Calculated properties

In₂RhS₄ [Imma]; r2SCAN; mean In on-site force constant 114 N/m; mean Rh on-site force constant 208 N/m; mean S on-site force constant 129 N/m